Compound; System; Functional; Remark; Result
a free-standing (100) film of 6 cation layers cut from non-polar orthorhombic (Pbcn) Hf0.5Zr0.5O2; indexed on a 4.9 × 5.7 × 5.2 Å cell, Hf and Zr in alternate planes, bare; r2SCAN+rVV10; not checked against measurements; "⟨dM–O⟩ for surface μ_2-O 1.97 angstrom; average Bader charge of 2-fold coordinated surface O -1.23 e; ⟨dM–O⟩ for surface μ_3-O 2.08 angstrom; average Bader charge of 3-fold coordinated surface O -1.32 e"
clean Ru(0001) surface; "RuO4 adsorbed on a full inhibitor layer of butanethiol (bound by BuSH → C4H9S* + ½ H2; 5.7 per nm²), 1.57 nm² periodic slab, gas held at 10 Pa"; transition-state theory on optB88-vdW//r2SCAN+rVV10; "not checked against measurements; each molecule is taken to wait as the bound ion; it binds more strongly between the inhibitors; the adsorbed precursor is ionized, so this holds only at about one per cell; with estimated vibrations"; log₁₀ of the equilibrium fractional surface coverage of the undissociated molecule at 250 °C, reactions excluded -0.8
gaseous MoO2Cl⁻; triplet, anion of: chlorodioxomolybdenum; PBE0-D3(BJ)//ωB97X-D3(BJ); "the singlet is spin-contaminated, so the true gap may differ much; a ground state's spin is unsure"; S–T gap E_singlet − E_triplet (without ZPVE) 0.11 eV
OH-terminated amorphous Al2O3 (7.2 OH nm⁻²); reaction PH3 → PH2* + H* (with the H going to the surface's O), supercell area of 1.11 nm²; rev-vdW-DF2//r2SCAN+rVV10; "r2SCAN+rVV10 missed its lab check on barriers; includes a surface proton's move; one patch of a glass that a learned potential made; other bonds change too; the slab has a lower form"; activation energy from the adsorbed state 1.32 eV